Simulation summary

When Pb4SeTeS2 (space group Cmmm) is calculated with AM05 (remark: doubtful: the cell and its end members may not have kept one structure), the mixing enthalpy with respect to Cmmm Pb₄SeTe₃ and Cmmm Pb₄SeS₃ is 40.43 meV per atom.
When Pb4SeTe2S (space group Cmmm) is calculated with r2SCAN (remark: doubtful: the cell and its end members may not have kept one structure), the mixing enthalpy with respect to Cmmm Pb₄SeTe₃ and Cmmm Pb₄SeS₃ is 51.19 meV per atom.